DFT results

orthorhombic Mn2Fe3Al3 (Immm)
functional: DFT-r2SCAN
electronic density of states near the Fermi level (within about 0.2 eV): 0.525 states/eV per atom
shear modulus (VRH average): 149.3 GPa
VRH Young's modulus: 365.8 GPa
isotropic Poisson ratio (VRH): 0.225
longitudinal acoustic velocity (polycrystalline average): 7.944 km s⁻¹
polycrystalline transverse sound velocity: 4.733 km s⁻¹

Nb3WSeTe7 (Cm), As substituting for Se, 1 in 4
functional: rVV10
remark: doubtful: the cells may differ in a second way, such as a distortion that only some of them made, so their differences needn't come from the stated change
electronic density of states near the Fermi level (within about 0.4 eV): 0.690 states/eV per atom

tetragonal Pt5AgZn4 (P4/mmm), neutral antisite Ag on the Pt sublattice (site 3 of 3), 40-atom simulation cell, with respect to the elemental phases
functional: PET-OMat-S (machine-learned potential)
energy of formation: 0.30 eV

La3Pt2CuIn3 (P-62m), (10-10) surface, 13.3 Å film
functional: r²SCAN+SOC
electronic density of states near the Fermi level (within about 0.2 eV): 0.671 states/eV per atom

monoclinic Li2MgRuO4 (P2/m), neutral antisite Mg on the Li sublattice (site 1 of 2), 32-atom host supercell
functional: DFT-r2SCAN
total spin moment per cell: 7 Bohr magnetons
maximum atom-resolved spin moment: 1.206 Bohr magnetons

Heusler MnCo2Ge, Mg on the Mn site, 1 in every 8 substituted
functional: DFT-PBEsol
substitution energy: 0.35 eV

InSnCrF6 (P3)
functional: rev-vdW-DF2
atomic volume: 16.0 Å3/atom

rhombohedral Pb2HfSnO6 (R3), neutral missing Pb atom (site 1 of 2), 30-atom simulation cell, with respect to the elemental phases
functional: DFT-r2SCAN
energy of formation: 4.56 eV

tetragonal Zn2SnSiAs4(100) (I-42m), 14.2 Å thick film
functional: HISS
remark: doubtful: it includes the strain energy of another functional's geometry
surface formation energy: 0.92 J/m²

tetragonal Ca2RhIr3Sn4 (P-4m2), neutral missing Ir atom (4-fold site), 30-atom host supercell
functional: DFT-HSE06
electronic density of states near the Fermi level (within about 0.4 eV): 0.389 states/eV per atom

Ga3N2P (Cmc21), (110) surface, 10.2 Å film
functional: HISS
calculated minimum vertical band gap: 3.359 eV

tetragonal PdAsO4 (I4_1md)
functional: SevenNet-0 (machine-learned potential)
bulk elastic modulus: 158 GPa

hexagonal ScPd2Ga(10-10) (P6_3/mmc), 11.1 Å thick film
functional: DFT-HSE06
electronic density of states near the Fermi level (within about 0.2 eV): 0.524 states/eV per atom

orthorhombic Au2Ag(100) (Pnma), 5.8 Å thick film
functional: vdW-DF-C09
electronic density of states near the Fermi level (within about 0.2 eV): 0.298 states/eV per atom

monoclinic SrYCuS3 (P2_1/m)
functional: DFT-HSE06
calculated widest gap in the density of states around EF: 1.722 eV
calculated E_LUMO − E_HOMO: 1.722 eV

Pt3In8Ga (Pm-3m), (111) surface, 3.7 Å film
functional: r²SCAN+SOC
remark: doubtful: it includes the strain energy of another functional's geometry
surface formation energy: 0.75 J/m²

tetragonal CuSiP2 (I-42d)
functional: MS1
atomic volume: 17.8 Å3/atom

monoclinic Hf3TiO8 (Pm), Nb on the Hf site (site 3 of 3), 1 in every 12 substituted
functional: DFT-HSE06
a: 5.528 angstrom
lattice parameter b: 3.282 angstrom
lattice parameter c: 6.397 angstrom
average of the 9 shortest interatomic distances from the doping site: 2.157 angstrom
ΔV/V (per-atom volumes): -0.256 %

WSiC2 (R3m), (11-20) surface, 7.7 Å film
functional: DFT-PBEsol
surface formation energy: 2.18 J/m²

Pd2CuAl3 (P4/mmm), (101) surface, 8.6 Å film
functional: TM
remark: doubtful: it includes the strain energy of another functional's geometry
surface formation energy: 2.14 J/m²

tetragonal Ca2ScRh7P3 (I-4m2), La on the Ca site, 1 in every 4 substituted
functional: MS-B86bl
electronic density of states near the Fermi level (within about 0.4 eV): 0.602 states/eV per atom

Sc6Mn3Al2GaC3 (C2/m)
functional: PET-OMat-S (machine-learned potential)
atomic volume: 15.3 Å3/atom

cubic K2YO6I(110) (Fm-3m), 11.6 Å thick film
functional: DFT-PBEsol
VBM depth below vacuum: 5.58 eV

CaRh2Al2 (P4/nmm)
functional: DFT (LDA)
calculated band gap: 0.00 eV

tetragonal Sr2MgZn(110) (P4/mmm), 8.2 Å thick film
functional: r²SCAN+SOC
surface formation energy: 0.55 J/m²

hexagonal TaMnGe(10-10) (P-62m), 11.1 Å thick film
functional: DFT-HSE06
remark: doubtful: it includes the strain energy of another functional's geometry
surface formation energy: 2.41 J/m²

rhombohedral Cd3Hg2Zn2S7 (R3m), P on the S site (next to 3 Cd and 1 Hg), dopant: P, 3.57%
functional: DFT-r2SCAN
remark: doubtful: the moment doesn't fit the electron count, so bands are partly filled on this k-mesh
calculated widest gap in the density of states around EF: 0.566 eV
calculated E_LUMO − E_HOMO: 0.000 eV

monoclinic Hf2NiGeSi (C2/m)
functional: DFT-PBEsol
electronic density of states near the Fermi level (within about 0.4 eV): 0.483 states/eV per atom

trigonal Y2CuAl3 (P3m1), Zn on the Cu site, 1 in every 4 substituted
functional: DFT-r2SCAN
a: 4.462 angstrom
lattice parameter c: 7.191 angstrom
average of the 10 shortest interatomic distances from the doping site: 2.981 angstrom
ΔV/V (per-atom volumes): 0.193 %

ScHfAg, film, in (001) orientation,, ~12 Å thick ({001} of the parent tetragonal lattice), outermost Sc replaced by Y
functional: DFT (LDA)
work function φ: 3.06 eV

orthorhombic Hf2ZrIrN (Cmcm)
functional: DFT-PBEsol
bulk elastic modulus: 198 GPa

monoclinic Ti3Ta2C4 (C2/m), Pb on the Ta site, 1 in every 6 substituted
functional: DFT (LDA)
remark: doubtful: it includes the strain energy of another functional's geometry
substitution energy: 5.20 eV